At the r²SCAN level, CaZn11Ga in C2/m, no. 12 shows a N(E_F) of 0.20 per eV per atom.
At the r²SCAN level, Ba2Pt2Ga in C2/c, no. 15 shows a N(E_F) of 0.21 per eV per atom.
At the r²SCAN level, Pd5AuBi4 in I4, no. 79 shows a N(E_F) of 0.41 per eV per atom.
At the r²SCAN level, Cr4Rh3Ir2 in C2/m, no. 12 shows a N(E_F) of 0.84 per eV per atom.
According to r²SCAN, CaAu4ZnIn2 in R-3m, no. 166 has a N(E_F) of 0.30 per eV per atom.
According to r²SCAN, Y2Nb4Ga3C3 in C2/c has a N(E_F) of 0.44 per eV per atom.
At the r²SCAN level, Ca2CuIn6Sn2 in P4/mmm, no. 123 shows a N(E_F) of 0.47 per eV per atom.
According to r²SCAN, TmPdZn in P-62m, no. 189 has a N(E_F) of 0.66 per eV per atom.